crystal & system & theory & remark & result \\
\hline
Cl transfer from ScCp2Cl* to AlI$_{2}$* to form ScCp2* and AlClI$_{2}$* on Al/Sc-terminated Al$_{3}$Sc(111) & - & RPBE//rev-vdW-DF2 & - & reaction barrier referenced to the separately adsorbed reactants 0.59 eV \\
sinoite (disilicon dinitride oxide) & $\mathrm{Cu_{Si}}$, charge +1, spin 2, about C1 symmetry, nucleus: O with 1 Si at 1.61 Å and 1 Cu at 1.78 Å, 1.78 Å from the atom with the most spin & HSE06 hybrid DFT & - & isotropic part of the ¹⁷O hyperfine tensor -10.7 MHz; oxygen-17 anisotropic hyperfine constant b, defined by A∥ = a + 2b 5.11 MHz; net spin within the atom's Voronoi cell 0.232 electrons; site-projected net spin of s character (PAW sphere) 0.007 electrons; p-orbital spin population in the atom's PAW sphere 0.203 electrons \\
Hf$_{0.5}$Zr$_{0.5}$O$_{2}$ (polar orthorhombic Pca2₁) doped with Gd on 6.25% of the cation sublattice and charge-balanced by vacancies on 1.56% of O sites & uniform cation-plane-crossing switching path through Pbcm (oxygen crosses), (001) film, ε$_{biax}$ = -1%, one quasirandom Hf$_{15}$Zr$_{15}$Gd$_{2}$O$_{63}$ cell & r2SCAN+rVV10 & - & average displacement of the anions with respect to the cations 0.698 Å; path-averaged effective charge of an anion -2.00 e \\
rutile TiO$_{2}$ with 2 Ti replaced by Sc and 1 oxygen vacancy in a supercell of 16 formula units & lowest-energy arrangement identified, unstressed, P1, a ≤ b in the ideal rutile setting, single-domain constant-strain response at 0 K & DFT (PBEsol) & the same calculation in r2SCAN+rVV10 missed its lab check; the rutile cell can't hold a distortion that may lower it; the cell is polar, so this may be a frozen ferroelectric's response; undoped rutile TiO2 comes out much too soft & dielectric constant along c between fields of ±1 MV/cm 252; field-induced polarisation along c at 1 MV/cm, stiffer sense 18.37 μC cm⁻²; volumetric energy density stored at a c-axis bias of 1 MV/cm of the stiffer polarity 8.04 J/cm³; induced polarization at 1 MV/cm in the softer direction along the c axis 26.14 μC cm⁻²; stored energy density at 1 MV/cm along c (softer field polarity) 10.46 J/cm³ \\
gas-phase oxidative addition Rh(Me-amd)(CO) + Si2H6 → Rh(Me-amd)(SiH3)2(CO) & Me-amd: N,N'-dimethylacetamidinate & ωB97X-D3(BJ) & - & Hirshfeld charge of Rh in the first reactant 0.21 e; Si-Si bond length (reacting bond, second reactant) 2.33 Å; MBO of the reacting Si–Si bond in reactant 2 0.95; Hirshfeld atomic charge of Si at the reaction center in reactant 2 0.2 e \\
F interstitial in amorphous In-Ga-Zn-O (In:Ga:Zn = 2:2:1) & charge: -1, species: fluoride, F neighbors: In 2.12 Å, In 2.18 Å, In 2.60 Å & r2SCAN meta-GGA & a learned potential made the glass & highest harmonic frequency from a partial Hessian of the defect atoms only 432 cm-1; Bader charge of that F -0.80 e \\
outward diffusion of C at the Al/Ni-terminated NiAl(110) surface & 1.4 C atoms/nm², from its most stable site 2.15 to 4.3 Å deep to that up to 2.15 Å deep & RPBE on rescaled rev-vdW-DF2 geometries & not checked against measurements; a whole plane shifted sideways, so it may depend on the slab's size & effective barrier for the overall process, ZPE not included 0.13 eV \\
amorphous In-Ga oxide (In:Ga = 1:2) & O atom (bonded to 2 In and 1 Ga; 3.54 Å from the defect) at interstitial H (charge -1; as a hydroxyl; nearest metals In at 2.4 Å, In at 2.7 Å, In at 2.7 Å, In at 2.8 Å and In at 3.0 Å) & r2SCAN meta-GGA & such values missed their lab check; a learned potential made the glass; it may ionize in a larger cell; metals trap two of the electrons, and in HSE06 such forms are almost never as stable as charge +1; includes a lasting rearrangement of the glass & C_Q(¹⁷O) -5.46 MHz; asymmetry parameter η of the electric field gradient tensor 0.75 \\